Simulation summary

* NbMo₂ [Cmcm, No. 63], under 4 GPa: DFT-r2SCAN maximum first-shell Nb–neighbour separation r_max 2.795 Å, volume change -1.605 %
* ZnNi₂AuN [P4/mmm, No. 123], at the lattice parameters of MgNi₂AuN: AM05 net magnetic moment μ 0.00 μB/atom